isolated Ti atom adsorbed at the B-type ledge of Au(111) (triangular microfacet geometry) / transition-state theory on r2SCAN+rVV10 (remark: this method missed its lab check on barriers; a lower site may have been missed; the adatom is metastable, as it's lower once it enters or rearranges the surface; the prefactor is assumed, and may be tenfold off) / ledge-diffusion hop rate per path along the step bottom at 25 °C 1.8e+06 s⁻¹ / ledge-diffusion hop rate per path along the step bottom at 100 °C 3.2e+07 s⁻¹ / ledge-diffusion hop rate per path along the step bottom at 250 °C 8.7e+08 s⁻¹ / ledge-diffusion hop rate per path along the step bottom at 400 °C 5.4e+09 s⁻¹
Ru monomer at a triangular-microfacet B step of Ru(0001) with every third edge atom replaced by Ni / transition-state theory on RPBE with PBEsol's prefactor (remark: the same calculation in r2SCAN+rVV10 missed its lab check on barriers; functionals disagree on its spin; the added element's arrangement is assumed) / ledge-diffusion hop rate per path along the step bottom at 25 °C 8.5 s⁻¹ / ledge-diffusion hop rate per path along the step bottom at 100 °C 1500 s⁻¹ / ledge-diffusion hop rate per path along the step bottom at 250 °C 570000 s⁻¹ / ledge-diffusion hop rate per path along the step bottom at 400 °C 1.5e+07 s⁻¹
isolated Sb adatom at the A-type step (square microfacet) of Re(0001) / transition-state theory on r2SCAN+rVV10 (remark: this method missed its lab check on barriers) / ledge-diffusion hop rate per path along the step bottom at 25 °C 0.0020 s⁻¹ / ledge-diffusion hop rate per path along the step bottom at 100 °C 2.3 s⁻¹ / ledge-diffusion hop rate per path along the step bottom at 250 °C 7000 s⁻¹ / ledge-diffusion hop rate per path along the step bottom at 400 °C 610000 s⁻¹
isolated Cr atom adsorbed at the B-type ledge of Ir(111) (triangular microfacet geometry) / transition-state theory on PBEsol with r2SCAN+rVV10's prefactor (remark: the same calculation in r2SCAN+rVV10 missed its lab check on barriers) / ledge-diffusion hop rate per path along the step bottom at 25 °C 930000 s⁻¹ / ledge-diffusion hop rate per path along the step bottom at 100 °C 1.7e+07 s⁻¹ / ledge-diffusion hop rate per path along the step bottom at 250 °C 4.7e+08 s⁻¹ / ledge-diffusion hop rate per path along the step bottom at 400 °C 3e+09 s⁻¹